Simulation summary

Within transition-state theory on rev-vdW-DF2//r2SCAN+rVV10, the reaction [C4H9S]* + RuCpEt(CO)2 → [C4H9S]Ru(C5H5)Et(CO)* + CO (RuCpEt(CO)2 = dicarbonyl(cyclopentadienyl)(ethyl)ruthenium) at a full inhibitor layer of butanethiol (bound by BuSH → C4H9S* + ½ H2; 5.7 per nm²), less one molecule per cell, on Ru (0001), bare (surface cell area 1.57 nm², p = 10 Pa) (remark: not checked against measurements; from a constrained structure, not a true saddle; the final products' energy is unknown; with estimated vibrations) is found to have a log10 of net reaction events per site per second at 150 °C, disregarding competing reactions of -30.9, a log10 of net reaction events per site per second at 250 °C, disregarding competing reactions of -25.6 and a log10 of net reaction events per site per second at 350 °C, disregarding competing reactions of -21.9.